Crystal & Symmetry & System & Method & Remark & Frequency below which phonons carry 50% of the heat [THz] & Mean free path below which phonons carry 50% of the heat [nm] \\
\hline
3C-SiC & - & Zn atom occupying a C lattice site, q = +4, Zn relaxed off-site to a vacancy–interstitial-like geometry, no electron–phonon scattering, defect density 1e20 cm⁻³, T = 300 K, relaxation time approximation & HSE06 (partly with r2SCAN force constants) + T-matrix and Boltzmann transport & the same calculation in r2SCAN missed its lab check on dopants that give free carriers; the defect's scattering is probably a little low; may not be converged in the phonon mesh; from a small supercell, whose images affect the defect strongly & 1.9 & 3500 \\
C & Fd-3m, cubic & Fe interstitial defect, BTE-RTA, T = 300 K, q = -2, n_def = 1e20 cm⁻³, carrier-phonon scattering not included & PBEsol (partly with r2SCAN force constants) + T-matrix and Boltzmann transport & the same calculation in r2SCAN missed its lab check on dopants that give free carriers; from a small supercell, whose images affect the defect strongly & 3.7 & 2000 \\
wurtzite AlN & P6_3mc, hexagonal & Sr atom occupying an Al lattice site, BTE-RTA, T = 300 K, q = -1, n_def = 1e20 cm⁻³, carrier-phonon scattering not included & PBEsol (partly with r2SCAN force constants) + T-matrix and Boltzmann transport & the same calculation in r2SCAN missed its lab check on dopants that give free carriers; the defect's scattering is probably a little low & 6.1 & 50 \\